Simulation summary

At the r2SCAN meta-GGA level, Ra4SO3 [C2/m] shows a mean distance from O to its 6 nearest neighbours of 2.877 Å and a mean distance from S to its 6 nearest neighbours of 3.229 Å.
At the MACE-MPA-0 (machine-learned potential) level, LaCu2Si [R-3m] shows a formation energy of -0.41 eV per atom.
According to PET-OMat-S (machine-learned potential), Mg6Tl2N [Fm-3m] has a volume of 19.8 Å³ per atom.
According to r2SCAN meta-GGA, HfZr₃Pt₂ [P4mm] has a formation energy of -0.79 eV per atom.
According to GW (G₀W₀@HSE06), AuTaF₆ [P4₂/mcm] has a computed smallest direct gap of 5.516 eV.
According to PET-MAD-S 1.6 (machine-learned potential), ScAg₂Zn₃ [P6/mmm] has a bulk modulus of 87 GPa.
According to r2SCAN meta-GGA, TiAgAu [I4mm] has a net magnetic moment of 0.22 μB per atom.
At the AM05 level, chalcopyrite AgTlSe₂ [I4̄2d] shows a formation energy of -0.17 eV per atom.
According to SOGGA11, BaSr₂NiO₄ [C2/c] (at 7.5 GPa) has a computed band gap of 0.49 eV.
At the PET-MAD-S 1.6 (machine-learned potential) level, Nb₃Ta [Fm3̄m] (remark: without LO-TO splitting) shows a highest zone-center phonon frequency of 185 cm⁻¹.
At the r2SCAN+D3(BJ) level, Ti₄S₅Te₃ [P3m1] (on the lattice of Sn4S5Te3) shows a density of states within about 0.4 eV of the Fermi level of 0.589 states/eV per atom.
At the r2SCAN0 level, Ge₂STe [Cm] shows a computed band gap of 1.44 eV.